- amorphous ternary oxide containing indium and zinc in a mole ratio of 1 to 1, Zn atom (neighbours O at 1.82, 1.90 and 1.93 Å; nearest metal In at 3.02 Å; 2.03 Å from the defect) at an O vacancy (charge +2; the missing O was bonded to 1 In and 2 Zn; nearest metals Zn at 2.0 Å, In at 2.1 Å, Zn at 2.4 Å, Zn at 3.4 Å and Zn at 3.4 Å): HSE06 ΔSCF on r2SCAN geometries (remark: not checked against measurements; a learned potential made the glass; includes a lasting rearrangement of the glass; without the cell's charged background, about 0.2 eV higher per unit of positive charge) Zn 2p BE shift vs. mean Zn BE of the defect-free film 0.97 eV